{"compound": "antipolar Pbca HfO2 (001) slab in vacuum (6 cation layers)", "system": "clean film indexed on a 10.0 × 5.2 × 5.0 Å cell, 1 Al_Hf with 1 interstitial H per 52 Å² surface supercell, dopants just beneath the outermost cation layer", "method": "PBEsol on r2SCAN+rVV10 geometries", "remark": "the same calculation in r2SCAN+rVV10 missed its lab check; includes a lasting rearrangement of the host; includes a move of the H to the surface", "dopant site energy relative to the mid-film position (negative = more stable) [eV per Al]": -1.587}
{"compound": "substrate-free ZrO2 film with a thickness of 6 cation layers, cut parallel to the (010) plane of the polar Pca21 crystal", "system": "polar axis along c, 2×1 supercell, clean surfaces, 2 Al substituting for Zr in the outermost cation layer, 1 O vacancy, both per 54 Å² supercell", "method": "r2SCAN on r2SCAN+rVV10 geometries", "remark": "the same calculation in r2SCAN+rVV10 missed its lab check; the doped film is only metastable with the dopants in the middle; includes a rearrangement of a face with the dopants in the middle", "dopant site energy relative to the mid-film position (negative = more stable) [eV per Al]": -0.427}